La2FeAlO6 in R-3, +1% biaxial strain in the (0001) plane, other dimensions held; DFT-PBEsol; largest spin moment on one atom 0.884 μB
WNiSrBaO6 in F-43m, no. 216, +1.6% uniaxial strain along [001]; DFT-r2SCAN; largest spin moment on one atom 1.697 μB; energy relative to the unstrained cell 1.618 meV/atom; uniaxial stress, positive in tension 2.636 GPa
Ba2CrSn2O8 in P4bm; PBE+U; largest spin moment on one atom 2.220 μB
MnCuF4 in Cmmm, no. 65; DFT-r2SCAN; largest spin moment on one atom 4.520 μB
VSSe, sheet, +1% biaxial strain in its plane; DFT-HSE06; largest spin moment on one atom 1.249 μB
Co2Mn2N in Cmmm, no. 65, +3% shear strain between [010] and [100]; DFT-PBE; largest spin moment on one atom 2.450 μB
MnGe3S2Se2 in Imm2, no. 44, -3% biaxial strain in the (001) plane; DFT-PBE; largest spin moment on one atom 4.278 μB; energy relative to the unstrained cell 20.70 meV/atom; mean in-plane stress, positive in tension -5.555 GPa
Li4NiSi2O7 in Cc; PBE+U; largest spin moment on one atom 1.800 μB
GaV3O6 in R3, no. 146; DFT-PBE; largest spin moment on one atom 1.068 μB
CoZnO2 in P3m1, P3m1 order with 17% unlike pairs; DFT-PBE; largest spin moment on one atom 2.442 μB
CdNiCr2O6 in P1; DFT-r2SCAN; largest spin moment on one atom 2.270 μB
MgFe2O4 in I41/amd; DFT-r2SCAN; largest spin moment on one atom 4.083 μB; vs observed: MgFe2O4 (spinel, Fd-3m): ordered moment = 2.48 μB (for Fe, Fe3+ on octahedral B site, 14 mol% Mg on A sites, neutron diffraction)
TiBiLa2O6 in R3; DFT-PBEsol; largest spin moment on one atom 0.242 μB
FeLiCs4Br8 in P4/mmm, no. 123; DFT-PBE; largest spin moment on one atom 2.606 μB
MnCaTe2 in C2/m, no. 12; DFT-PBE; largest spin moment on one atom 4.258 μB
TiVO3 in R3c, +2% biaxial strain in the (10-10) plane, other dimensions held; DFT-r2SCAN; largest spin moment on one atom 2.188 μB; mean in-plane stress, positive in tension 8.763 GPa
CrAuO2 in C2/m, no. 12; rSCAN; largest spin moment on one atom 2.801 μB
SrMnSbF in P4/nmm; TPSS; largest spin moment on one atom 3.642 μB
MnNa5O5 in C2/c, no. 15, spins alternating (001) planes; DFT-PBEsol; largest spin moment on one atom 1.786 μB; energy relative to the ferromagnetic start 0.78 meV per Mn atom
VRb2CsF7 in P4/mbm, no. 127; PBE+U; largest spin moment on one atom 0.980 μB
CoBr2, sheet; PBE+U; largest spin moment on one atom 2.642 μB
TiMn5O8 in C2/m; DFT-r2SCAN; largest spin moment on one atom 4.390 μB
CrMnV2O8 in C2/m; SCAN; largest spin moment on one atom 3.582 μB
Cs6Fe2O5 in C2/m; DFT-r2SCAN; largest spin moment on one atom 3.480 μB